Simulation summary

crystal & case & functional & remark & ¹⁷O quadrupole coupling C_Q (eQV_zz/h) [MHz] \\
\hline
amorphous 3:1:1 indium-gallium-zinc oxide & O atom (bonded to 1 In, 1 Ga and 1 Zn; 3.04 Å from the defect) at an O vacancy holding one H (charge +1; as H on metal; the missing O was bonded to 2 In and 2 Zn; nearest metals Zn at 1.8 Å, In at 2.2 Å, Zn at 2.6 Å, In at 3.1 Å and Ga at 3.1 Å) & HSE06 on r²SCAN geometries & such values missed their lab check; a learned potential made the glass & 5.29 \\
In-Zn-O in the amorphous phase (In:Zn at. ratio 1:5) & O atom (bonded to 3 Zn; to 4 Zn without the defect; 2.60 Å from the defect) at interstitial H (charge +1; as a hydroxyl; nearest metals Zn at 2.3 Å, Zn at 2.4 Å, Zn at 2.4 Å, Zn at 2.5 Å and Zn at 2.9 Å) & HSE06 on r²SCAN geometries & such values missed their lab check; a learned potential made the glass; includes a lasting rearrangement of the glass & -2.53 \\